Crystal; Symmetry; Case; Method; Remark; Hole eff. mass (directional harmonic avg.) [mₑ]
AlP; R3̄m; -; PBE; doubtful; 0.317
ordered Sn₀.₅Si₀.₅O₂; C2; uniaxial strain ∥ [010]: +1.6%; PBEsol; doubtful; 6.914